Calculated properties

crystal, symmetry, system, functional, remark, result
hydroxylated monoclinic ZrO2 (-111) facet with 4.5 μ-OH groups per nm², -, "Zr atom (in C6H18N3Zr; bonded to 3 N, and to 2 O of the surface) of the adsorbed product of the step O-H* + Zr(NMe2)4 → O-Zr(NMe2)3* + HNMe2, adsorbed at an areal density of 0.75/nm²", r2SCAN ΔSCF on r2SCAN+rVV10 geometries, not checked against measurements; the product may have lower forms; less sure for a transition metal in a compound, core-level Zr 3d5/2 binding-energy shift (relative to Zr bonded to 4 N in gaseous Zr(NMe2)4) 0.04 eV; initial-state part of the Zr 3d5/2 shift (relative to Zr bonded to 4 N in gaseous Zr(NMe2)4) 0.91 eV; final-state (screening) part of the Zr 3d5/2 shift (relative to Zr bonded to 4 N in gaseous Zr(NMe2)4) -0.87 eV
gas-phase dissociative ionization e⁻ + SnH(NMe2)2 → Sn(NMe2)2 + H⁺ + 2 e⁻, -, -, ωB97M-V//ωB97X-D3(BJ), not checked against measurements, thermochemical onset at 0 K 14.62 eV
the reaction cyclo[C(CH2CH3)(SiCl2)CHCHCHCH]* → cyclo[C(CH2CH3)(SiCl)CHCHCHCH]* + Cl* on Si-terminated IrSi(011) (axes b < a < c), -, -, harmonic transition-state theory on r2SCAN+rVV10//rev-vdW-DF2, the same calculation in rev-vdW-DF2 missed its lab check on barriers, decadic logarithm of the forward rate coefficient in s⁻¹ at 200 °C 8.6; decadic logarithm of the forward rate coefficient in s⁻¹ at 300 °C 9.4; decadic logarithm of the forward rate coefficient in s⁻¹ at 400 °C 9.9; log10 of the backward rate constant in site⁻¹ s⁻¹ at 300 °C and unit coverages 8.4
interstitial H at the (103)[010] symmetric tilt grain boundary in C11b MoSi2, -, "most stable interstitial site, one solute atom per 0.99 nm²", DFT-r2SCAN, not checked against measurements, energy change on segregation from an interstitial site in bulk MoSi2 (negative if energetically favourable) 0.00 eV
HCl/InP(110) adsorption system with a bare substrate, -, associative (non-dissociative) adsorption at 0.68 nm⁻², RPA+rSE@PBEsol//r2SCAN+rVV10, "not checked against measurements; at best metastable, as a reacted form is lower in r2SCAN+rVV10", "electronic adsorption energy ΔE_ads, exothermic negative -0.31 eV"
a shorted capacitor of wurtzite Al0.67Sc0.33N (0001) between N-ended NbN(111) electrodes, -, "8 cation planes thick, ordered alloy with zigzag chains of the rarer cation, rock-salt NbN strained to fit the film, abrupt single-domain model, at the interface that the polarization points away from", r2SCAN+rVV10, not checked against measurements; the electrode is strained by up to 5.0%; an electrode reconstructed, "number of contacts per unit area between film Sc and electrode Nb atoms 7.2 per nm²; shortest Sc(film)–Nb(electrode) distance 3.18 Å; average Sc–Nb contact length (Sc in the film, Nb in the electrode) 3.18 Å; number of contacts per unit area between film Al and electrode Nb atoms 14.5 per nm²; shortest Al(film)–Nb(electrode) distance 3.22 Å; average Al–Nb contact length (Al in the film, Nb in the electrode) 3.25 Å"
hydroxylated anatase TiO2(001) surface (4.7 terminal OH/nm²), -, "O atom (in C2F3O2; bonded to C, and to Ti of the surface) of the adsorbed product of the step OH* + CF3COOH → O2CCF3* + H2O, adsorbed at an areal density of 0.78/nm²", HSE06 ΔSCF on r2SCAN+rVV10 geometries, not checked against measurements; the real surface's full reconstruction is left out; the product may have lower forms, ΔE_B(O 1s) relative to C-bonded O in CF3COOH gas -1.72 eV
fluorinated monoclinic HfO2(-111) surface with 18.3 F atoms per nm², -, "one impact of a neutral 25 eV H atom, incident along the normal, aimed at a point 0.1 Å from the highest Hf atom, on a line that passes 0.54 Å from F 1.8 Å above the top and 0.10 Å from Hf at the top, slab at 0 K, depths below the host's highest atom, negative above it", r2SCAN molecular dynamics, "one trajectory, not a mean", instantaneous separation r between the projectile and its nearest neighbour at 5.9 fs 1.35 Å; instantaneous separation r between the projectile and its nearest neighbour at 6.9 fs 1.08 Å; instantaneous separation r between the projectile and its nearest neighbour at 7.9 fs 0.61 Å; instantaneous separation r between the projectile and its nearest neighbour at 9 fs 1.03 Å; instantaneous separation r between the projectile and its nearest neighbour at 11.9 fs 2.23 Å; instantaneous separation r between the projectile and its nearest neighbour at 13.9 fs 2.55 Å
monoclinic Al7InN8, Cm, "sodium in an interstitial position, alloy with an ordered atomic arrangement", DFT-r2SCAN, -, Na–N nearest-neighbour bond length for charge +1 2.10 Å
LuTe3, Cmcm, "r2SCAN structure, axes a < c < b", LAK + Boltzmann transport with a constant mean free path, "not checked against measurements; without dispersion, so weakly bound layers or chains may lie too far apart", "three-axis average of the transverse orbital MR at a field-mean free path product of 100 T nm 1.8 %; three-axis average of the transverse orbital MR at a field-mean free path product of 1000 T nm 83 %; orbital Δρ/ρ (B ∥ I, three-axis average, Bℓ = 100 T nm) 0.61 %; orbital Δρ/ρ (B ∥ I, three-axis average, Bℓ = 1000 T nm) 16 %"
SiF4 adsorbate on the silicon-terminated (111) face of TiSi2 in the C54 structure, -, -, optB88-vdW//rev-vdW-DF2, the same calculation in rev-vdW-DF2 missed its lab check on binding energies, Gibbs free energy change on adsorption (harmonic) at 200 °C and 10 Pa 0.81 eV; Gibbs free energy change on adsorption (harmonic) at 300 °C and 10 Pa 1.02 eV; Gibbs free energy change on adsorption (harmonic) at 400 °C and 10 Pa 1.22 eV
hexagonal close-packed Os, -, -, r2SCAN + Boltzmann transport, -, "ρ_ph along the a axis at 295 K 8.43 μΩ cm; phonon-limited electrical resistivity along c at 295 K 5.64 μΩ cm; average electrical resistivity over crystal directions at 295 K, phonon scattering only 7.24 μΩ cm"
MoO2Cl2* + B* → MoO2Cl* + BCl* step on the (111) surface of Mo, -, -, harmonic transition-state theory on rev-vdW-DF2, "this method missed its lab check on barriers; the barrier may be too low, as DFT didn't follow the whole path", "log10 of the forward rate constant in s⁻¹ at 200 °C, per site at unit coverages 4.2; log10 of the forward rate constant in s⁻¹ at 300 °C, per site at unit coverages 5.7; log10 of the forward rate constant in s⁻¹ at 400 °C, per site at unit coverages 6.8; log10 of the backward rate constant in site⁻¹ s⁻¹ at 300 °C and unit coverages 7.1"
SiN* → N* + Si* on Ir(211), -, -, r2SCAN+rVV10//rev-vdW-DF2, the same calculation in rev-vdW-DF2 missed its lab check, E_a from the adsorbed reactant 0.92 eV
gaseous NbCl2, -, name: niobium dichloride, PBE0-D3(BJ)//ωB97X-D3(BJ), not checked against measurements; a ground state's spin is unsure, adiabatic electron affinity 1.08 eV; anion VDE 1.13 eV
uncovered GaP(110) substrate, -, "recoil ejection of P from the surface, P recoil perpendicular to and away from the surface, site 0.01 Å below the outermost atom, 3 P–Ga surface bonds, cell area 1.25 nm², 0 K", HSE06 on r2SCAN geometries, not checked against measurements, "E_removal (neutral P to infinite separation, unrelaxed) 6.28 eV"
the gas-phase dissociation B(NH2)2 → B(NH2) + NH2, -, -, r2SCAN-D4//ωB97X-D3(BJ), not checked against measurements, bond dissociation energy at 0 K 4.16 eV
c-Ge (Fd-3m) at a substitutional Al doping level of 6.8×10²⁰ cm⁻³ (atomic fraction 1.56%), -, "periodic neutral impurities, r2SCAN lattice of the undoped host, spin-orbit coupling neglected, conduction band minimum taken at the L point", HSE06 on r2SCAN geometries, this method missed its lab check, absorption-edge blueshift for the pristine host with as many holes and a uniform compensating background 0.588 eV; optical effective mass for the same hole doping modelled by a uniform neutralising background instead of dopants 0.289 m₀; bare plasma energy of the undoped host with the same number of holes in jellium 1.80 eV
O-terminated TiN(111) with 1 ML O on the sites of the next N layer and H on 1/3 of the O atoms, -, "reaction butanal → C4H7O* + H* (by C-H scission), in-plane cell area 0.93 nm², pressure of the gas 10 Pa", transition-state theory on r2SCAN+rVV10, "this method missed its lab check on sticking probabilities; a by-product's leaving isn't counted; a lower path may exist; the product can fall back, so it assumes a further step that takes 1 s; with estimated vibrations", "base-10 logarithm of the per-site net rate in s⁻¹ at 150 °C, assuming no competing reactions -41.8; base-10 logarithm of the per-site net rate in s⁻¹ at 250 °C, assuming no competing reactions -36.7; base-10 logarithm of the per-site net rate in s⁻¹ at 350 °C, assuming no competing reactions -33.2; base-10 logarithm of the per-site net rate in s⁻¹ at 450 °C, assuming no competing reactions -30.7"
β-Si3N4(0001) with NH2 and NH coverages of 6.0 and 6.0 nm⁻², -, "etch step (*N)2HfF2 + H2O(g) → (*N)HfF2(OH) + *NH (H2O breaking the Hf-N back bond; once the site has reacted with 1 HF; Hf in place of the reacting Si atom; the site also has a dative bond to *NH; the site also has a dative bond to *NH2), 1.50 nm² surface cell", transition-state theory on rev-vdW-DF2//r2SCAN+rVV10, r2SCAN+rVV10 missed its lab check on barriers; a higher saddle may lie on the way, "log₁₀[r(1 Torr, 25 °C)/s⁻¹] for reaction from the gas phase (r per free site) -9.9; log₁₀[r(1 Torr, 250 °C)/s⁻¹] for reaction from the gas phase (r per free site) -5.0; log₁₀[r(1 Torr, 600 °C)/s⁻¹] for reaction from the gas phase (r per free site) -2.3; log₁₀ of the surface reaction rate constant k (s⁻¹) from the adsorbed state at 25 °C -8.3; log₁₀ of the surface reaction rate constant k (s⁻¹) from the adsorbed state at 250 °C 0.2; log₁₀ of the surface reaction rate constant k (s⁻¹) from the adsorbed state at 600 °C 4.7"
gas-phase dissociation AlH2(iBu) → AlH2 + iBu, -, -, B2GP-PLYP-D3(BJ)//ωB97X-D3(BJ), not checked against measurements, bond dissociation energy at 0 K 3.26 eV
3-layer stack of H-MoTe2 in AbA BcB CaC stacking, -, "stacking written from the bottom layer up, anion sites capitalized, field-effect doping with two symmetric gates, 300 K electronic temperature, no relaxation upon doping", r2SCAN+rVV10, not checked against measurements; rough if the carriers fill a light pocket, Fermi-level offset E_F − E_v at a p-type sheet carrier concentration of 3×10¹³ cm⁻² -2 meV; Fermi-level offset E_F − E_v at a p-type sheet carrier concentration of 1×10¹³ cm⁻² 27 meV; Fermi-level offset E_F − E_v at a p-type sheet carrier concentration of 0.3×10¹³ cm⁻² 61 meV; Fermi level relative to the conduction band minimum at an electron density of 0.3×10¹³ cm⁻² -75 meV; Fermi level relative to the conduction band minimum at an electron density of 1×10¹³ cm⁻² -46 meV; Fermi level relative to the conduction band minimum at an electron density of 3×10¹³ cm⁻² -15 meV
bcc Mo(110)/4-atomic-layer hcp Ru(0001)/bcc Mo(110) sandwich, -, "films in order from the bottom, supercell of 14/15/14 surface cells, strained ≤ 1.8% to match, close-packed rows of each film at 11° then 11° to those of the film below", DFT-r2SCAN, an idealized interface, interfacial separation between Ru and the overlying Mo 2.27 Å; smallest Ru–Mo nearest-neighbor distance at the interface with the upper Mo 2.43 Å
gaseous NiCp2, -, name: bis(cyclopentadienyl)nickel, PBE0-D3(BJ)//ωB97X-D3(BJ), -, vertical ionization potential 6.77 eV
"surface reaction CH2CHCH2_ads → CH2CHCH_ads + H_ads on NiSi(111), Ni/Si termination", -, -, rev-vdW-DF2, "the barrier may be too low, as DFT didn't follow the whole path", "C-H separation at the saddle point for the dissociating bond 1.76 Å; transition-state imaginary-mode wavenumber with immobile slab atoms, sign dropped 440 cm⁻¹; net atomic Bader charges summed over the adsorbate in the transition state -2.03 e; zero-point energy contribution to the forward activation barrier -0.21 eV"
amorphous phase of In-Ga-Zn-O with 5:1:3 cation stoichiometry, -, "In atom (bonded to 5 O; to 6 O without the defect; 2.60 Å from the defect) at an O vacancy (charge +2; the missing O was bonded to 3 In and 1 Zn; nearest metals In at 2.3 Å, In at 2.3 Å, Zn at 2.6 Å, In at 2.6 Å and In at 3.7 Å)", DFT-r2SCAN, "not checked against measurements; a learned potential made the glass; without the cell's charged background, about 0.2 eV higher per unit of positive charge; with the core hole its sign may differ", "In 1s XPS binding energy shift (initial-state approximation) referenced to the mean of all In sites in the defect-free film 0.46 eV; initial-state contribution to the In 1s binding energy shift, referenced to the same atom with no defect present 0.25 eV"
amorphous Al2O3 with 7.2 OH per nm², -, "reaction OH* + phenol → OPh* + H2O, 1.11 nm² cell, gas at 10 Pa", transition-state theory on optB88-vdW//r2SCAN+rVV10, r2SCAN+rVV10 missed its lab check on sticking probabilities; includes a surface proton's move; one patch of a glass that a learned potential made; other bonds change too; the slab has a lower form, "base-10 logarithm of the per-site net rate in s⁻¹ at 150 °C, assuming no competing reactions 3.2; base-10 logarithm of the per-site net rate in s⁻¹ at 250 °C, assuming no competing reactions 3.6; base-10 logarithm of the per-site net rate in s⁻¹ at 350 °C, assuming no competing reactions 2.9; base-10 logarithm of the per-site net rate in s⁻¹ at 450 °C, assuming no competing reactions 2.3"
c-Si, -, "substitutional indium atom complexed with a substitutional nitrogen atom, charge 0, C3v symmetry, local vibrational mode: the only one, 2-fold degenerate", PBEsol at r2SCAN's lattice, -, "harmonic mode frequency ω (64-site supercell, Brillouin zone sampled at one point) 551 cm⁻¹"
aqueous [Ni(C10H8N2)(H2O)4]²⁺ ion, -, "octahedral, triplet, ligand bound by 2 ring N; ligand, in any protonation state: 2,2′-bipyridine", ωB97M-V/SMD//B3LYP-D4 with no outer waters, -, orbital energy of the HOMO -9.295 eV; LUMO eigenvalue (state may have diffuse character) -0.334 eV; continuum solvation energy -740.5 kJ/mol; μ (center-of-mass origin) 6.60 D
near-interface Ge dangling-bond defect backed by one Ge and two Si at SiO2 on relaxed Si0.5Ge0.5(001), -, "0.9 Å into the Si0.5Ge0.5 from interface 1, total charge 0, reaction: Ge• + H2O → Ge-OH + H", DFT-HSE06, "one path at one site in one model; the released atom ends up bonded, not free; not checked against measurements", forward activation energy 1.04 eV
monoclinic GaInO4Zn, P2/m, "lithium at the zinc position complexed with hydrogen in an interstitial position, cation-ordered phase, lowest-total-energy configuration at each defect charge", DD-r2SCAN, not checked against measurements, "(+/0) donor level above the valence band 0.73 eV; shift per unit pressure of the (+1/0) defect level measured from the valence band edge, E_T − E_V -22 meV/GPa; pressure coefficient of the depth of the (+1/0) charge transition level below the conduction band edge 45 meV/GPa"
MgO(100)-supported Cu_6 cluster (bare support), -, minimum-energy surface-parallel geometry, r2SCAN+rVV10, the flat form isn't level, shortest Cu-Cu internuclear distance in the cluster 2.31 Å; nearest-neighbor distance to a surface O atom 1.99 Å; Bader charge transfer from the cluster to the support (positive when the cluster loses electrons) -0.36 e; total Hirshfeld spin moment of the cluster 0.0 Bohr magnetons; adhesion energy from a single-point free-cluster reference at the supported geometry (positive if bound) 3.27 eV